DFT results

Formula & Space group & System & Method & Remark & Result \\
\hline
Ta2Si & I4/mcm & free-standing 1.6 nm thick (110) film, 15 atomic layers, both faces Ta-terminated and cut 0.75 Å above the next Si layer, 300 K, current along [001] & r²SCAN & not checked against measurements & width-normalized ballistic conductance 12.9 G₀/nm; Sharvin conductance per unit cross section G$_{Sh}$/A 0.626 ×10¹⁵ S/m²; (G$_{bal}$/A)/(G$_{bal}$/A)_bulk 1.21; σ/σ$_{bulk}$ (same constant τ) 1.04 \\
Pt$_{2}$Al$_{3}$ & #164 & isolated 0.44 nm thick (10$\bar{1}$0) slab, 4 atomic layers, Al-terminated on both sides, T = 300 K, transport along [0001] & PBEsol + non-self-consistent spin-orbit coupling on rescaled r2SCAN geometries & not checked against measurements; very sensitive to the Fermi level & width-normalized ballistic conductance 0.657 G₀/nm; Sharvin conductance per unit cross section G$_{Sh}$/A 0.117 ×10¹⁵ S/m²; (G$_{bal}$/A)/(G$_{bal}$/A)_bulk 0.383; σ/σ$_{bulk}$ (same constant τ) 0.203 \\
dimolybdenum nitride & #141 & isolated 1.19 nm thick (001) slab, 18 atomic planes thick, at 300 K, I ∥ the poorer-conducting in-plane <100> axis & PBEsol + non-self-consistent spin-orbit coupling on rescaled r2SCAN geometries & not checked against measurements & width-normalized ballistic conductance 6.33 G₀/nm; Sharvin conductance per unit cross section G$_{Sh}$/A 0.415 ×10¹⁵ S/m²; (G$_{bal}$/A)/(G$_{bal}$/A)_bulk 0.441; σ/σ$_{bulk}$ (same constant τ) 0.264 \\
nickel monosilicide & #62 & isolated 0.67 nm thick (010) slab, 4 atomic layers thick, top surface covered by an ordered chlorine overlayer at 3.5 atoms nm⁻², T = 300 K, current ∥ [001] & RPBE on rescaled r2SCAN geometries & not checked against measurements & ballistic conductance per unit width for a Fermi level shift of -0.2 eV 3.47 G₀/nm; ballistic conductance per unit width for a Fermi level shift of -0.1 eV 3.18 G₀/nm; ballistic conductance per unit width for a Fermi level shift of +0.1 eV 2.90 G₀/nm; ballistic conductance per unit width for a Fermi level shift of +0.2 eV 3.65 G₀/nm \\